Computed values

Task: estimate the r2SCAN meta-GGA result for the Cs-Au-Bi compound Cs3Au3Bi2 (R-3m).
Answer: magnetic moment 0.00 μB/atom

Task: estimate the r²SCAN+U result for mawbyite (PbFe2(AsO4)2(OH)2).
Answer: density 5.30 g/cm³ and energy above competing phases 5 meV/atom
In the lab, PbFe2(AsO4)2(OH)2 (carminite, Cccm) shows a density of 5.22 g/cm³ (natural mineral, minor P and S).

Task: estimate the r²SCAN+U result for Rb2CoFeO4 (Pc).
Answer: density 4.31 g/cm³ and energy above competing phases 5 meV/atom

Task: estimate the DFT-LDA result for yttrium cobalt selenide (Y3Co2Se2) (R-3m).
Answer: volume 19.8 Å³/atom